| formula | system | theory | remark | result |
|---|---|---|---|---|
| interstitial O2 in a-InGaZnO with In:Ga:Zn = 1:3:2 | at the edge of a void, where it stays an S = 1 O2 molecule at net charge 0, neither O attached to a metal atom | HISS | a learned potential made the glass; not checked against measurements, and a related check on crystals missed; one site in one model | correlation energy U 0.15 eV |
| O interstitial near the amorphous HfO2/amorphous In2O3 interface | d = 6.8 Å from interface 1 into a-In2O3, first shell: 1 In / 2 O (charge +2), 4 In (charge -2) | TASK | one site in one model; the defect moves or rebonds away from this site; its depth differs with its charge; the same calculation in HSE06 missed its lab check | U_eff (q = +1) -0.60 eV |
| O interstitial near the amorphous HfO2/amorphous In3GaZn2O8 interface | in a-In3GaZn2O8 4.3 Å from interface 2, nearest neighbours 1 In + 2 O when q = +2, 3 In + 1 Zn when q = -2 | TASK | one site in one model; not converged with the cell's size; its depth differs with its charge; the same calculation in HSE06 missed its lab check | U_eff (q = +1) -0.58 eV |
| a Ga vacancy near the interface of SiO2 on GaN(1-100) | 3.4 Å into the GaN from interface 2, at a site bonded to 4 N | r2SCAN | one site in one model; a broken-symmetry spin state; the same calculation in HSE06 missed its lab check | U_eff (q = 0) 0.98 eV |
| oxygen vacancy near the interface of silicon (001) with HfSiO4 | HfSiO4/Si(001) interface 1 (upper Si face), 4.0 Å into the a-HfSiO4, site coordinated by 2 Hf and 1 Si | HSE06 | one site in one model; includes a wider rearrangement of the stack; a nearby site is lower; a lower state of another sort isn't counted; the defect moves or rebonds away from this site; not converged with the cell's size; a lower structure may be missing; this method missed its lab check | U_eff (q = +1) 0.33 eV |
| interstitial O near the interface of amorphous ZrO2 on amorphous SiO2 | 0.6 Å into the amorphous ZrO2 from interface 1, bonded to 2 O at charge +2, bonded to 2 Si + 1 Zr at charge -2 | TASK | one site in one model; includes a wider rearrangement of the stack; the defect moves or rebonds away from this site; not converged with the cell's size; an unsure charge correction; its depth differs with its charge; the same calculation in HSE06 missed its lab check | U_eff (q = -1) -1.13 eV |
| O_i in a-InGaZnO4 (quench rate 270 K/ps) | at a site where it rests at charge 0 as a peroxide ion, with O bonded to Ga at 2.05 Å, and O bonded to Zn at 1.98 Å, In at 2.28 Å, In at 2.29 Å | r2SCAN | a learned potential made the glass; not checked against measurements, and a related check on crystals missed; a single hole may be bound too weakly; one site in one model; includes a lasting rearrangement of the glass; a lower form of another sort isn't counted | correlation energy U -0.34 eV |
| an N vacancy near the interface of Si3N4 on the polar faces of Al0.25Ga0.75N | 5.0 Å into the amorphous Si3N4 from interface 1, the metal face, (0001), of Al0.25Ga0.75N against Si3N4, at a site bonded to 3 Si | HSE06 | one site in one model; includes a wider rearrangement of the stack; the carrier is trapped on other atoms nearby; this method missed its lab check | U_eff (q = +1) 1.84 eV |
| an O vacancy near the interface of SiO2 on Si0.75Ge0.25(110) strained to Si | 4.3 Å into the amorphous SiO2 from interface 1, at a site bonded to 2 Si | TASK | one site in one model; the same calculation in HSE06 missed its lab check | U_eff (q = +1) -2.43 eV |
| an O vacancy near the interface of orthorhombic HfO2(100) on amorphous Al2O3 | 0.1 Å into the orthorhombic HfO2 from interface 2, at a site bonded to 1 Al + 2 Hf | HISS | one site in one model; the same calculation in HSE06 missed its lab check | U_eff (q = +1) -0.66 eV; U_eff (q = 0) 1.63 eV |
| an As vacancy near the interface of Al2O3 on In0.5Ga0.5As(110) | 9.1 Å into the In0.5Ga0.5As from interface 2, the lower (110) face of In0.5Ga0.5As against Al2O3, at a site bonded to 2 Ga + 2 In | HISS | one site in one model; the same calculation in HSE06 missed its lab check | U_eff (q = +2) -0.58 eV; U_eff (q = +1) 1.39 eV; U_eff (q = 0) -0.09 eV; U_eff (q = -1) 0.42 eV |
| H interstitial near the amorphous ZrO2/amorphous Al2O3 interface | on the a-Al2O3 side, 0.3 Å from interface 2, bonds: 1 O at charge +1, 2 Zr at charge -1 | r2SCAN | one site in one model; the H stays a proton, with its electrons on the stack's own atoms; its depth differs with its charge; the same calculation in HSE06 missed its lab check | U_eff (q = 0) -3.37 eV |
| O vacancy near the interface of amorphous Al2O3 on single-layer MoS2 | d = 2.6 Å from interface 2 into a-Al2O3, local coordination 3 × Al | HISS | one site in one model; a nearby site is lower; a lower state of another sort isn't counted; not converged with the cell's size; a lower structure may be missing; the same calculation in HSE06 missed its lab check | U_eff (q = +1) 0.38 eV |
| oxygen interstitial (O_i) in the vicinity of the SiO2–4H-SiC(11-20) interface | 1.4 Å into the 4H-SiC from interface 1, bonded to 2 Si at charge +2, bonded to 3 Si at charge -2 | HISS | one site in one model; includes a wider rearrangement of the stack; the defect moves or rebonds away from this site; the same calculation in HSE06 missed its lab check | U_eff (q = -1) -0.36 eV |
| an N vacancy near the interface of Al2SiO5 on GaN(0001) | 6.1 Å into the GaN from interface 2, the N face, (000-1), of GaN against Al2SiO5, at a site bonded to 4 Ga | TASK | one site in one model; not converged with the cell's size; an unsure charge correction; the same calculation in HSE06 missed its lab check | U_eff (q = +2) -0.33 eV |
| W vacancy near the amorphous HfO2/monolayer WSe2 interface | 3.2 Å from interface 1 on the monolayer WSe2 side, 6-fold Se-coordinated site | r2SCAN+rVV10 | one site in one model; the carrier is trapped on other atoms nearby; the defect moves or rebonds away from this site; the same calculation in HSE06 missed its lab check | U_eff (q = +1) 0.25 eV; U_eff (q = 0) -0.16 eV; U_eff (q = -1) 0.40 eV |